DFT results

| formula | space group | case | theory | result |
|---|---|---|---|---|
| InZnNO | Pca2₁ | - | r2SCAN | median optical excitation energy 5.191 eV |
| ordered LiHf₀.₅Ti₀.₅RhPb | P4̄m2 | - | EV93 | median optical excitation energy 2.648 eV |
| SnMg₃STeSe₂ | Cm | - | PBEsol | median optical excitation energy 3.741 eV; mixing energy relative to Mg₃SnSSe₃ and Mg₃SnSTe₃ in the Cm structure 12.17 meV atom⁻¹; mh* (harmonic average over directions) 0.408 m0 |
| GaAlO₃ | P6₁ | - | r2SCAN | median optical excitation energy 11.74 eV |
| CuYSrSTe₂ | Cmcm | - | HSE06 | median optical excitation energy 5.181 eV |
| ordered RhPSe₀.₅S₀.₅ | P2₁ | - | HSE03 | median optical excitation energy 3.938 eV |
| Al₄BaO₇ | Pmn2₁ | Ga_Al (site 2 of 2), 6.25% Ga | r2SCAN | median optical excitation energy 11.92 eV |
| ordered ZnS₀.₂₅Te₀.₅Se₀.₂₅ | Pm | - | HSE06 | median optical excitation energy 5.996 eV |
| Na₃TeF | Pm3̄m | S_Te, 1 in 8 | r2SCAN | median optical excitation energy 6.147 eV |
| Li₃PSe₄ | I4̄2m | - | HSE06 | median optical excitation energy 7.526 eV |
| SnSTe | P2₁/c | - | rev-vdW-DF2 | median optical excitation energy 2.857 eV |
| FrLi2AgS2 | C2/m | - | HSE06+BSE | median optical excitation energy 5.229 eV |
| GaN | - | - | r2SCAN | median optical excitation energy 8.267 eV |
| ordered LiHf₀.₇₅Ti₀.₂₅RhPb | P4̄3m | - | ωB97X | median optical excitation energy 7.851 eV |
| ZrNa₂TeO₆ | R3̄ | - | r2SCAN+rVV10 | median optical excitation energy 9.595 eV |
| Bi5Sb3O14 | P-1 | - | PBEsol | median optical excitation energy 5.466 eV |
| YLuTa2O8 | I-4 | - | PBEsol | median optical excitation energy 8.449 eV |
| HgCd₂S₃ | Imm2 | - | PBEsol | median optical excitation energy 4.305 eV |
| Al₅GaAs₆ | P4̄m2 | Ga_Al× (site 2 of 3), 48-atom cell | mBJ | median optical excitation energy 4.933 eV |
| W₂ZrO₈ | C2/m | - | evGW0@r2SCAN | median optical excitation energy 9.230 eV |
| As₂SSe₂ | C2/m | - | rMS-RPBEl | median optical excitation energy 2.412 eV |
| SnSeTe | C2 | - | evGW0@PBEsol | median optical excitation energy 2.110 eV |
| VSe₂H | R3m | - | rev-vdW-DF2 | median optical excitation energy 3.097 eV |
| ordered ZnAs₁.₂₅P₀.₇₅ | P1 | - | evGW0@r2SCAN | median optical excitation energy 5.194 eV |